Calculated properties

Bi2Hf6P (P-62m, no. 189) was studied in DFT-LDA (remark: doubtful: it includes the strain energy of another functional's geometry), where its ΔEf equals -0.51 eV per atom. Cd3Hg3S4Te2 (P3m1, no. 156) was studied in DFT (r2SCAN), where its ΔEf equals -0.43 eV per atom. AuNaSe (Cmcm, no. 63) was studied in hybrid DFT (HSE06), where its ΔEf equals -0.71 eV per atom. Within DFT (r2SCAN), AuGe4 (Ccce) is found to have an electronic DOS in a window of about ±0.2 eV centered on the Fermi energy of 0.373 states/eV per atom. A sheet of TaS2 was studied in DFT (PBEsol), where its electronic DOS in a window of about ±0.2 eV centered on the Fermi energy equals 0.509 states/eV per atom. C20H10Br8O4 (P-1) was studied in SevenNet-l3i5+D3(BJ) (machine-learned potential) (remark: doubtful: it relaxed to a cell whose proportions differ from the given one's by over 8%), where its bulk modulus B0 equals 8 GPa. Within hybrid DFT (HSE06), PbSSeSr (R3m, no. 160) is found to have a ΔEf of -1.42 eV per atom. Within DFT (r2SCAN), CrIr6Zr (P4/mmm, no. 123) is found to have a magnetic moment of 0.16 μ_B/atom.